We ran BEEF-vdW on Hg substituting for Zn in TaRh2Zn (I4/mmm) (1 in 8) and found that its electronic DOS in a window of about ±0.4 eV centered on the Fermi energy is 0.353 states/eV per atom.

When Ca2ZnCu11Ge4 (calcium zinc copper germanide) (I4/mmm) is calculated with r²SCAN, the ρ is 7.056 g/cc, the mean nearest-neighbour distance is 2.518 Å, the cell length a is 5.825 Å, the cell parameter along the c axis is 15.74 Å, the average distance between Cu and its 6 nearest neighbours is 2.476 Å and the average distance between Zn and its 6 nearest neighbours is 2.525 Å.

We ran HSE on the (110) face of L10 TaIr (film 8.1 angstroms in thickness) and found that its computed band-gap energy is 0.00 eV.

When CaNiO3 (calcium nickel oxide) (R-3c) is calculated with PET-OMAD-S (machine-learned potential), the C11 is 240.5 GPa, the C12 is 190.6 GPa, the C13 is 111.8 GPa, the C33 is 247.7 GPa and the C44 is -45.11 GPa.